DFT results

With GGA-PBEsol, we obtain for Heusler-type trimanganese silicide (remark: doubtful) an orbital magnetic moment of the most magnetic element of 0.011 μB.

Calculations on orthorhombic silicon disulfide in Ibam, orthorhombic (uniaxial strain ∥ [001]: +2%) with HSE06+BSE yield a ground-state direct-exciton binding energy of 1.202 eV and a refractive index at λ = 589 nm from the Bethe–Salpeter equation of 2.185.

With MACE-MPA-0 (machine-learned potential), we obtain for Y3CoZn2 in P4/mmm a lowest Γ-point phonon frequency excluding acoustic modes (imaginary reported as negative) of 60.30 cm⁻¹.

With GGA-PBEsol, we obtain for NbMn2Fe in P4/mmm, tetragonal a MAE per unit volume (positive for easy-axis anisotropy) of -1.371 MJ/m³, an orbital magnetic moment of the most magnetic element of 0.046 μB, a Poisson's ratio (Hill) of 0.342, an isotropic aggregate VP of 6.226 km/s, an aggregate shear-wave velocity VS of 3.050 km/s and a Debye temperature ΘD from the average sound velocity of 440.6 K.

With HSE, we obtain for Zr4HfMoN6 in C2/m a calculated electronic band gap of 0.00 eV.

With GGA-PBEsol, we obtain for Co3Au3Ag2 in Pm, monoclinic a density of states N(E) averaged over approximately EF ± 0.4 eV of 1.104 states/eV per atom and a maximum local spin moment of 1.871 μB.

Calculations on PbSn2ZnSe4 in Pmm2, orthorhombic with SevenNet-0 (machine-learned potential) yield a cell volume per atom of 27.0 Å3/atom.

Calculations on CaEuFe4Si4 in Cmmm, orthorhombic with GGA-PBEsol yield a density of states N(E) averaged over approximately EF ± 0.2 eV of 1.320 states/eV per atom, a spin polarization P close to the Fermi level of 7.60 % and a maximum local spin moment of 6.560 μB.

Calculations on germanium disulfide in P21/c, monoclinic (keeping the SiS2 lattice) with r2SCAN+D3(BJ) yield a calculated smallest valence-to-conduction band gap at the same k-point of 2.716 eV.

With SevenNet-l3i5 (machine-learned potential), we obtain for BaYZn2Ga2 in P-3m1, trigonal (remark: without LO-TO splitting) a highest optical phonon frequency at Γ of 166 cm⁻¹.

Calculations on HfZrAg in Immm, orthorhombic with GGA-PBEsol yield a density of states N(E) averaged over approximately EF ± 0.4 eV of 0.662 states/eV per atom and an energy relative to the ordered P4/mmm structure of 3.237 meV atom⁻¹.

Calculations on cinnabar cadmium telluride with HSE12s yield a calculated electronic band gap of 1.12 eV. As measured, CdTe (F-43m) has a band gap of 1.56 eV (bulk).

With BLYP, we obtain for Pb2CdZnSe4 in Pm, monoclinic (remark: doubtful: it includes the strain energy of another functional's geometry) a formation energy per atom of -0.58 eV atom⁻¹.

Calculations on MnFe2Si in Fm-3m, cubic (-2% isotropic strain within the (001) plane) with PBEsol+SOC yield a density of states N(E) averaged over approximately EF ± 0.2 eV of 0.844 states/eV per atom, a maximum local spin moment of 2.357 μB and a maximum absolute local orbital moment of 0.010 μB.

Calculations on Au2InPd7Sn2 in Cm, monoclinic (under 5 GPa pressure) with GGA-PBEsol yield a cell volume per atom of 15.9 Å3/atom.

With SCAN, we obtain for cadmium oxide in P63mc, hexagonal a photon energy at which the absorption coefficient reaches 10 μm⁻¹ of 1.674 eV, a reflectance R at λ = 589 nm of 13.46 %, a refractive index at 589 nm of 1.968, a k at 589 nm of 0.535, a refractive index at 193 nm of 1.678 and a k at 193 nm of 0.587. Experiment gives CdO (Fm-3m) a refractive index of 2.49 (at 670.8 nm, 298 K).